Simulation summary

We ran transition-state theory on optB88-vdW//r2SCAN+rVV10 on the reaction HfCpCl3 → HfCl3* + C5H5* (HfCpCl3 = trichloro(cyclopentadienyl)hafnium) at a full inhibitor layer of acetylacetone (enol) (bound by Hacac → C5H7O2* + ½ H2; 2.7 per nm²) on bare Cu(111) (1.48 nm² cell, gas at 10 Pa) (remark: not checked against measurements; from a constrained structure, not a true saddle; includes a rearrangement of the surface; the inhibitors move aside, over an unknown barrier; with estimated vibrations) and found that its log10 of the backward rate constant (s⁻¹) at 250 °C is -1.2. When the reaction [C2H5S2]* + MoO2Cl2 → Cl* + [C2H5S2]MoO2Cl at a full inhibitor layer of 1,2-ethanedithiol (bound by ethanedithiol + OH* → C2H5S2* + H2O; 2.7 per nm²) on a-Al2O3 with an OH site density of 7.2 sites/nm² (1.11 nm² cell, gas at 10 Pa) is calculated with transition-state theory on ωB97M-V//r2SCAN+rVV10 (remark: not checked against measurements; an unconfirmed saddle; in the adsorbed product the ligand only bridges to the surface; one patch of a glass that a learned potential made; the slab has a lower form; with estimated vibrations), the log10 of the backward rate constant (s⁻¹) at 400 °C is 6.9. We ran transition-state theory on optB88-vdW//r2SCAN+rVV10 on the reaction MoCl5 → MoCl4* + Cl* at a full inhibitor layer of 1,2,4-triazole (bound by triazole → C2H3N3*; 2.7 per nm²) on clean W(110) surface (1.48 nm² cell, gas at 10 Pa) (remark: not checked against measurements; an unconfirmed saddle; the inhibitors move aside, over an unknown barrier; with estimated vibrations) and found that its log10 of the backward rate constant (s⁻¹) at 400 °C is 10.7 and its log10 of the reactive sticking probability at 400 °C is 0.0. When the reaction Hf(MeCp)2Me(OMe) → C14H19HfO* + H* (by C-H scission; Hf(MeCp)2Me(OMe) = methoxo(methyl)bis(methylcyclopentadienyl)hafnium) at a full inhibitor layer of trimethoxy(propyl)silane (bound by Si(nPr)(OMe)3 → SiC6H15O3* + ½ H2; 1.9 per nm²) on clean Ru(0001) surface (1.57 nm² cell, gas at 10 Pa) is calculated with transition-state theory on optB88-vdW//r2SCAN+rVV10 (remark: not checked against measurements; a product has no bond to the surface, and might desorb; with estimated vibrations), the log10 of the backward rate constant (s⁻¹) at 250 °C is 4.0. We ran transition-state theory on optB88-vdW//r2SCAN+rVV10 on the reaction O-H* + hexyne → O-(hexyne·H)* (hexyne = 3-hexyne) on a-MoO3 surface (4.1 OH nm⁻²) representing the native oxide of molybdenum (1.46 nm² cell, gas at 10 Pa) (remark: r2SCAN+rVV10 missed its lab check on sticking probabilities; a structure isn't fully relaxed; one patch of a glass that a learned potential made) and found that its log10 of the backward rate constant (s⁻¹) at 250 °C is -3.3. We ran transition-state theory on r2SCAN+rVV10 on the reaction O-H* + Ru(tmm)(CO)3 → O-Ru(CO)3(tmm·H)* (Ru(tmm)(CO)3 = tricarbonyl(trimethylenemethane)ruthenium) at a full inhibitor layer of acetic acid (bound by AcOH + OH* → C2H3O2* + H2O; 5.7 per nm²), less one molecule per cell, on wurtzite CoO(0001) with 5.7 bridging OH per nm² (a model of cobalt's native oxide) (1.40 nm² cell, gas at 10 Pa) (remark: not checked against measurements; a higher saddle may lie on the way; an unconfirmed saddle; other bonds change too; with estimated vibrations) and found that its log10 of the backward rate constant (s⁻¹) at 250 °C is -5.2. We ran transition-state theory on r2SCAN+rVV10 on the reaction HfCl4 → HfCl3* + Cl* at a full inhibitor layer of pyridine (bound by pyridine → C5H4N* + ½ H2; 4.6 per nm²) on clean Mo(110) surface (1.54 nm² cell, gas at 10 Pa) (remark: not checked against measurements; other bonds change too; with estimated vibrations) and found that its log10 of the backward rate constant (s⁻¹) at 250 °C is -0.8. We ran transition-state theory on optB88-vdW//r2SCAN+rVV10 on the reaction MoCl5 → MoCl4* + Cl* at a full inhibitor layer of acetic acid (bound by AcOH → C2H3O2* + ½ H2; 7.2 per nm²) on clean Pt(111) surface (1.67 nm² cell, gas at 10 Pa) (remark: not checked against measurements; a surface atom is drawn up, over an unknown barrier; an inhibitor lifts off the surface, over an unknown barrier; an unconfirmed saddle; each molecule is taken to wait as the bound ion; includes a rearrangement of the surface; the inhibitors move aside, over an unknown barrier; with estimated vibrations) and found that its log10 of the backward rate constant (s⁻¹) at 400 °C is 5.8. We ran transition-state theory on HSE06-D3(BJ)//r2SCAN+rVV10 on the reaction O-H* + HfCp(OMe)3 → O-Hf(OMe)3* + CpH (HfCp(OMe)3 = (cyclopentadienyl)trimethoxohafnium) on hydroxylated m-ZrO2(-111) slab carrying 4.5 bridging OH per nm² (1.33 nm² cell, gas at 10 Pa) (remark: r2SCAN+rVV10 missed its lab check on sticking probabilities) and found that its log10 of the backward rate constant (s⁻¹) at 250 °C is 5.0 and its log10 of the reactive sticking probability at 250 °C is 0.0. We ran transition-state theory on r2SCAN+rVV10 on the reaction N-H* + MoF6 → N-MoF5* + HF on NH2/NH3-terminated AlN(0001), with NH2 on 3/4 and NH3 on 1/4 of the topmost Al atoms (1.00 nm² cell, gas at 10 Pa) (remark: this method missed its lab check on sticking probabilities; a lower path may exist; a proton moves first, over the path's highest saddle; other bonds change too; the polar slab has an unscreened field) and found that its log10 of the backward rate constant (s⁻¹) at 250 °C is 5.3 and its log10 of the reactive sticking probability at 250 °C is -4.5. When the reaction WF6 → WF5* + F* (with further changes of bonds) on disordered RuO2 on Ru(0001) with an OH density of 3.8 nm⁻² (ruthenium native-oxide model) (1.57 nm² cell, gas at 10 Pa) is calculated with transition-state theory on rev-vdW-DF2//r2SCAN+rVV10 (remark: this method missed its lab check on sticking probabilities; its electronic state is in doubt; one patch of a glass that a learned potential made; other bonds change too), the log10 of the backward rate constant (s⁻¹) at 250 °C is 2.4. We ran transition-state theory on optB88-vdW//r2SCAN+rVV10 on the reaction O-H* + HfCp(NMe2)3 → O-Hf(C5H5)(NMe2)2* + HNMe2 (HfCp(NMe2)3 = (cyclopentadienyl)tris(dimethylamido)hafnium) on a-HfO2 with an OH site density of 6.7 sites/nm² (1.19 nm² cell, gas at 10 Pa) (remark: r2SCAN+rVV10 missed its lab check on sticking probabilities; a lower path may exist; one patch of a glass that a learned potential made) and found that its log10 of the backward rate constant (s⁻¹) at 250 °C is 8.5 and its log10 of the reactive sticking probability at 250 °C is 0.0. We ran transition-state theory on r2SCAN+rVV10 on the reaction RuO4 → RuO3* + O* at a full inhibitor layer of CF3COOH (bound by CF3COOH → C2O2F3* + ½ H2; 5.6 per nm²) on bare TiN(100) (1.78 nm² cell, gas at 10 Pa) (remark: not checked against measurements; from a constrained structure, not a true saddle; other bonds change too; the inhibitors move aside, over an unknown barrier; the top may be a constrained point on the way into the layer; with estimated vibrations) and found that its log10 of the backward rate constant (s⁻¹) at 250 °C is -0.7. We ran transition-state theory on rev-vdW-DF2//r2SCAN+rVV10 on the reaction Hf(NMe2)4 → C8H23HfN4* + H* (by C-H scission; Hf(NMe2)4 = tetrakis(dimethylamido)hafnium) at a full inhibitor layer of 3-hexyne (bound by hexyne → C6H9* + H*; 2.6 per nm²) on bare C54-TiSi2(001) (1.57 nm² cell, gas at 10 Pa) (remark: not checked against measurements; a product has no bond to the surface, and might desorb; the slab has a lower form; with estimated vibrations) and found that its log10 of the backward rate constant (s⁻¹) at 250 °C is 8.8. When the reaction N-H* + SiHCl3 → N-SiHCl2* + HCl on amorphous Si3N4 with 4.3 NH2 and 4.3 NH per nm² (1.16 nm² cell, gas at 10 Pa) is calculated with transition-state theory on rev-vdW-DF2//r2SCAN+rVV10 (remark: this method missed its lab check on sticking probabilities; its edge-sharing tetrahedra may be unusually reactive; one patch of a glass that a learned potential made; the adsorbed by-product has given its proton to another atom; the slab has a lower form), the log10 of the backward rate constant (s⁻¹) at 250 °C is 8.0. When the reaction HfCl4 → HfCl3* + Cl* on hydroxylated hexagonal La2O3(0001) slab with a surface OH concentration of 10.0 nm⁻² (1.20 nm² cell, gas at 10 Pa) is calculated with transition-state theory on optB88-vdW//r2SCAN+rVV10 (remark: r2SCAN+rVV10 missed its lab check on sticking probabilities; other bonds change too; the slab has a lower form; the surface has many forms, and lower ones may exist), the log10 of the backward rate constant (s⁻¹) at 250 °C is 3.2. We ran transition-state theory on HSE06-D3(BJ)//r2SCAN+rVV10 on the reaction Hf(NMe2)4 → Hf(NMe2)3* + NMe2* (with further changes of bonds; Hf(NMe2)4 = tetrakis(dimethylamido)hafnium) on hydroxylated wurtzite ZnO(0001), with 5.6 bridging OH per nm² (1.08 nm² cell, gas at 10 Pa) (remark: r2SCAN+rVV10 missed its lab check on sticking probabilities; crowded by its periodic images; other bonds change too; the polar slab has an unscreened field; the saddle may be that of another motion; with estimated vibrations) and found that its log10 of the backward rate constant (s⁻¹) at 250 °C is 1.6. When the reaction O-H* + HfCp(NMe2)3 → O-Hf(C5H5)(NMe2)2* + HNMe2 (HfCp(NMe2)3 = (cyclopentadienyl)tris(dimethylamido)hafnium) at a full inhibitor layer of (dimethylamino)trimethylsilane (bound by SiMe3(NMe2) + H* → SiC3H9* + C2H7N; 2.8 per nm²) on amorphous SiO2 with 4.1 OH per nm² (1.45 nm² cell, gas at 10 Pa) is calculated with transition-state theory on rev-vdW-DF2//r2SCAN+rVV10 (remark: not checked against measurements; a spectator ligand has slipped on or left its metal; from a constrained structure, not a true saddle; one patch of a glass that a learned potential made; the slab has a lower form; with estimated vibrations), the log10 of the backward rate constant (s⁻¹) at 250 °C is 8.6. We ran transition-state theory on optB88-vdW//r2SCAN+rVV10 on the reaction Hf(NMe2)4 → C8H23HfN4* + H* (by C-H scission; Hf(NMe2)4 = tetrakis(dimethylamido)hafnium) at a full inhibitor layer of 3-hexyne (bound by hexyne → C6H9* + ½ H2; 3.4 per nm²) on clean Co(0001) surface (1.47 nm² cell, gas at 10 Pa) (remark: not checked against measurements; a higher saddle may lie on the way; a product has no bond to the surface, and might desorb; with estimated vibrations) and found that its log10 of the backward rate constant (s⁻¹) at 250 °C is 2.5. When the reaction O-H* + Ru(chd)(CO)3 → O-Ru(CO)3(chd·H)* (Ru(chd)(CO)3 = tricarbonyl(1,3-cyclohexadiene)ruthenium) on amorphous Ta2O5 with 4.7 OH per nm² (1.27 nm² cell, gas at 10 Pa) is calculated with transition-state theory on rev-vdW-DF2//r2SCAN+rVV10 (remark: this method missed its lab check on sticking probabilities; one patch of a glass that a learned potential made; other bonds change too; the slab has a lower form; with estimated vibrations), the log10 of the backward rate constant (s⁻¹) at 250 °C is 3.6.